Ba6Mg6As5PH6 in P31m | PET-MAD-S 1.6 (machine-learned potential) | heat of formation: -0.98 eV per atom
monoclinic KCsO in C2/m, neutral K vacancy defect, 36-atom simulation cell | PBE0 | computed largest gap near E$_{F}$: 1.302 eV | computed occupied-unoccupied gap: 1.008 eV | total spin moment m$_{s}$ of the cell: 1 Bohr magnetons | maximum site-projected spin moment: 0.403 Bohr magnetons
NbS2H, sheet | r2SCAN | computed largest gap near E$_{F}$: 2.560 eV | computed occupied-unoccupied gap: 2.560 eV
PtCu in Pmc21, (110) surface, 4.5 Å film | r2SCAN | surface energy per unit area: 1.68 J/m^2